First-principles data

r²SCAN, with a whole hole gives rutile-type SiO2 (element: Si, hole: whole) a first inflection of the Si K edge with a whole hole of 1849.4 eV, a first peak of the Si K edge with a whole hole of 1850.0 eV, a cross-section at the first peak of the Si K edge with a whole hole of 0.723 Mb and a tallest peak of the Si K edge with a whole hole of 1850.0 eV.